Task: estimate the DFT (r2SCAN) result for orthorhombic La₂Ga₃Si in Pmm2, No. 25.
Answer: width of the photon-energy range with hyperbolic dispersion 0.00 eV and mean imaginary part of the interband dielectric function from 800 to 2500 nm 17

Task: estimate the DFT (r2SCAN) result for monoclinic Ta₂Ni₇ in C2/m, No. 12.
Answer: width of the photon-energy range with hyperbolic dispersion 0.00 eV and mean imaginary part of the interband dielectric function from 800 to 2500 nm 62

Q: What does DFT (r2SCAN) give for orthorhombic Sr₂Pd₅Zn₅ in Pmmm, No. 47?
A: The width of the photon-energy range with hyperbolic dispersion is 0.00 eV and the mean imaginary part of the interband dielectric function from 800 to 2500 nm is 37.

Q: What does DFT (r2SCAN) give for tetragonal Zr₄Pt in I4/mmm, No. 139?
A: The width of the photon-energy range with hyperbolic dispersion is 0.00 eV and the mean imaginary part of the interband dielectric function from 800 to 2500 nm is 52.

Task: estimate the DFT (r2SCAN) result for orthorhombic TaMo in Cmmm, No. 65.
Answer: width of the photon-energy range with hyperbolic dispersion 0.00 eV and mean imaginary part of the interband dielectric function from 800 to 2500 nm 30

Q: What does DFT (r2SCAN) give for hexagonal Sc₄InN₃ in P6₃/mmc, No. 194?
A: The width of the photon-energy range with hyperbolic dispersion is 0.51 eV and the mean imaginary part of the interband dielectric function from 800 to 2500 nm is 16.

Task: estimate the DFT (r2SCAN) result for tetragonal BaAg₄Zn₄ in I4/m, No. 87.
Answer: width of the photon-energy range with hyperbolic dispersion 0.00 eV and mean imaginary part of the interband dielectric function from 800 to 2500 nm 48

Task: estimate the DFT (r2SCAN) result for PrNi2In in Pmma.
Answer: width of the photon-energy range with hyperbolic dispersion 0.00 eV and mean imaginary part of the interband dielectric function from 800 to 2500 nm 44

Task: estimate the DFT (r2SCAN) result for SrAu6Ge in R-3m.
Answer: width of the photon-energy range with hyperbolic dispersion 0.00 eV and mean imaginary part of the interband dielectric function from 800 to 2500 nm 31

Q: What does DFT (r2SCAN) give for Ti2Ni9In in P4/mmm?
A: The width of the photon-energy range with hyperbolic dispersion is 0.00 eV and the mean imaginary part of the interband dielectric function from 800 to 2500 nm is 47.

Q: What does DFT (r2SCAN) give for tetragonal Sr₃ScIn₄ in P4/mmm, No. 123?
A: The width of the photon-energy range with hyperbolic dispersion is 0.00 eV and the mean imaginary part of the interband dielectric function from 800 to 2500 nm is 28.

Q: What does DFT (r2SCAN) give for tetragonal Ir₂ZnGa₂ in P4/mbm, No. 127?
A: The width of the photon-energy range with hyperbolic dispersion is 0.00 eV and the mean imaginary part of the interband dielectric function from 800 to 2500 nm is 30.

Q: What does DFT (r2SCAN) give for tetragonal Ca₂NiRh₃Sb₄ in P-4m2, No. 115?
A: The width of the photon-energy range with hyperbolic dispersion is 0.00 eV and the mean imaginary part of the interband dielectric function from 800 to 2500 nm is 32.

Task: estimate the DFT (r2SCAN) result for tetragonal YPt₃P in P4mm, No. 99.
Answer: width of the photon-energy range with hyperbolic dispersion 0.00 eV and mean imaginary part of the interband dielectric function from 800 to 2500 nm 39

Q: What does DFT (r2SCAN) give for trigonal SrMgAu₂Al₂ in P-3m1, No. 164?
A: The width of the photon-energy range with hyperbolic dispersion is 0.59 eV and the mean imaginary part of the interband dielectric function from 800 to 2500 nm is 20.

Q: What does DFT (r2SCAN) give for tetragonal Cu₃Al in I4/mmm, No. 139?
A: The width of the photon-energy range with hyperbolic dispersion is 0.00 eV and the mean imaginary part of the interband dielectric function from 800 to 2500 nm is 13.

Q: What does DFT (r2SCAN) give for Mg8Ga2Ge in C2/m?
A: The width of the photon-energy range with hyperbolic dispersion is 0.00 eV and the mean imaginary part of the interband dielectric function from 800 to 2500 nm is 40.

Task: estimate the DFT (r2SCAN) result for orthorhombic Pd₄BiAs₃ in Imm2, No. 44.
Answer: width of the photon-energy range with hyperbolic dispersion 0.00 eV and mean imaginary part of the interband dielectric function from 800 to 2500 nm 56

Q: What does DFT (r2SCAN) give for tetragonal Sn₅As₄P in I4/mmm, No. 139?
A: The width of the photon-energy range with hyperbolic dispersion is 0.00 eV and the mean imaginary part of the interband dielectric function from 800 to 2500 nm is 5.4.

Task: estimate the DFT (r2SCAN) result for orthorhombic Sc₂Zn in Cmcm, No. 63.
Answer: width of the photon-energy range with hyperbolic dispersion 0.00 eV and mean imaginary part of the interband dielectric function from 800 to 2500 nm 30

Q: What does DFT (r2SCAN) give for orthorhombic HoPdGa₂ in Cmcm, No. 63?
A: The width of the photon-energy range with hyperbolic dispersion is 0.00 eV and the mean imaginary part of the interband dielectric function from 800 to 2500 nm is 28.

Q: What does DFT (r2SCAN) give for hexagonal Mg₃Rh₂AgIn₃ in P-62m, No. 189?
A: The width of the photon-energy range with hyperbolic dispersion is 0.00 eV and the mean imaginary part of the interband dielectric function from 800 to 2500 nm is 34.

Q: What does DFT (r2SCAN) give for tetragonal YPd₂Zn₄ in P4₂/mnm, No. 136?
A: The width of the photon-energy range with hyperbolic dispersion is 0.00 eV and the mean imaginary part of the interband dielectric function from 800 to 2500 nm is 38.

Task: estimate the DFT (r2SCAN) result for tetragonal Mg₁₂In₃Sn in P4/mmm, No. 123.
Answer: width of the photon-energy range with hyperbolic dispersion 0.00 eV and mean imaginary part of the interband dielectric function from 800 to 2500 nm 40

Q: What does DFT (r2SCAN) give for Ti3Al5 in P4/mmm?
A: The width of the photon-energy range with hyperbolic dispersion is 0.00 eV and the mean imaginary part of the interband dielectric function from 800 to 2500 nm is 41.

Task: estimate the DFT (r2SCAN) result for tetragonal MgNbPd₂ in P4/mmm, No. 123.
Answer: width of the photon-energy range with hyperbolic dispersion 0.00 eV and mean imaginary part of the interband dielectric function from 800 to 2500 nm 43

Q: What does DFT (r2SCAN) give for hexagonal YPdAl?
A: The width of the photon-energy range with hyperbolic dispersion is 0.00 eV and the mean imaginary part of the interband dielectric function from 800 to 2500 nm is 36.

Q: What does DFT (r2SCAN) give for CaAu2Ga5 in C2/m?
A: The width of the photon-energy range with hyperbolic dispersion is 0.00 eV and the mean imaginary part of the interband dielectric function from 800 to 2500 nm is 45.

Q: What does DFT (r2SCAN) give for monoclinic Ti₈C₃N₄ in C2/m, No. 12?
A: The width of the photon-energy range with hyperbolic dispersion is 0.00 eV and the mean imaginary part of the interband dielectric function from 800 to 2500 nm is 34.

Task: estimate the DFT (r2SCAN) result for tetragonal MgHf₂Ga₉ in P4/mmm, No. 123.
Answer: width of the photon-energy range with hyperbolic dispersion 0.00 eV and mean imaginary part of the interband dielectric function from 800 to 2500 nm 59

Task: estimate the DFT (r2SCAN) result for Sc2AgAl3 in P-6m2.
Answer: width of the photon-energy range with hyperbolic dispersion 0.00 eV and mean imaginary part of the interband dielectric function from 800 to 2500 nm 29

Q: What does r²SCAN+rVV10 give for orthorhombic ZrSeCl in Pmmn, No. 59?
A: The width of the photon-energy range with hyperbolic dispersion is 1.69 eV and the mean imaginary part of the interband dielectric function from 800 to 2500 nm is 0.87.